Calculated properties

ZrO2(-111) (monoclinic, hydroxylated, bridging OH at 4.5 nm⁻²), C atom (in C4H13HfN2O; bonded to 3 H and N; one of 4 alike) of the adsorbed product of the step O-Hf(NMe2)3* + H2O → O-Hf(NMe2)2(OH)* + HNMe2 (earlier: Hf(NMe2)4 binds at O-H and loses NMe2 as HNMe2), coverage 0.75 × 10¹⁴ cm⁻² by r2SCAN+rVV10 (remark: the product may have lower forms) => shortest C–H bond length 1.09 angstrom, maximum C–H bond length 1.10 angstrom, carbon–nitrogen bond length 1.46 angstrom, height above the topmost non-hydrogen atom of the adsorbate-free surface 1.7 angstrom
clean AlN(10-10) surface, surface N atom (bonded to 3 Al, and to Pt of the adsorbate; 0.1 Å above the adsorbate-free surface's top heavy atom; one of 2 alike) beside adsorbed Pt(MeCp)Me3 (with a ligand detached from its metal), coverage 1.08 × 10¹⁴ cm⁻² by r2SCAN on r2SCAN+rVV10 geometries (remark: partly dissociated, with a bond stretched by over 18%) => initial-state Bader charge of N (no core hole) -2.18 e, atoms-in-molecules (AIM) charge on N with the core vacancy present and its charge counted -1.67 e, CLS_max − CLS_min for N 1s over like atoms (initial state) 0.08 eV
P-4m2 Si3Ge doped with 1.5×10²¹ cm⁻³ Tl (12.5% of the Ge sites), long-range-ordered alloy, regularly spaced neutral dopants, constrained to the pristine r2SCAN cell, no SO coupling by LAK on r2SCAN geometries (remark: the same calculation in HSE06 missed its lab check; the band is ill-defined at some k-points; the mass is rough, as the band is strongly mixed) => m*h,opt 0.402 m0, bare free-carrier plasmon energy 2.27 eV
quartz (SiO2) in No. 154, S replacing O complexed with an interstitial F atom, charge 0, spin 1/2, about C1 symmetry, nucleus: F with 1 Si at 1.60 Å, part of the defect, 4.23 Å from the atom with the most spin by DFT-HSE06 => spin-up minus spin-down electron count in the atom's Voronoi cell 0.001 electrons, p contribution to the site's PAW-sphere spin magnetisation 0.001 electrons
a single Ga adatom on bare anatase TiO2(101) by r2SCAN+rVV10 => distance to the closest O atom at the transition state for the easiest surface hop 1.88 angstrom, height h at the TS of the most favorable hop, above the top atom of the clean surface 1.64 angstrom, Bader charge at the saddle point for the most favorable hop 0.76 e, adatom local spin magnetic moment, magnitude, by Hirshfeld analysis at the saddle of the minimum-barrier hop 0.00 Bohr magnetons
diffusion of the interstitial C along the Σ3 (112)[1-10] symmetric tilt grain boundary in fluorite CoSi2 by DFT-PBEsol (remark: not checked against measurements; some host atoms leave their sites in the lowest form) => migration energy along [1-10] 1.08 eV, migration energy along [11-1] 1.70 eV
non-crystalline In–Ga–Zn oxide with [In]:[Ga]:[Zn] = 2:1:3, O atom (bonded to 1 In, 2 Ga and 1 Zn; 3.05 Å from the defect) at interstitial H (charge -1; as a hydroxyl; nearest metals Zn at 2.3 Å, In at 2.5 Å, Zn at 2.6 Å, In at 2.8 Å and In at 2.8 Å) by HSE06 on r2SCAN geometries (remark: such values missed their lab check; a learned potential made the glass; it may ionize in a larger cell; metals trap two of the electrons, and in HSE06 such forms are almost never as stable as charge +1) => ¹⁷O quadrupolar coupling constant C_Q 2.06 MHz
Ir(111), with a quarter layer of O in fcc hollows (2×2), C atom (bonded to 3 H and Si; one of 3 alike) of intact adsorbed SiMe3(OH), coverage 0.98 per nm² by PBEsol ΔSCF on r2SCAN+rVV10 geometries (remark: not checked against measurements) => core-level C 1s binding-energy shift (relative to C bonded to 3 H and Si in gaseous SiMe3(OH), after adding the adsorbate-free surface's work function) -0.46 eV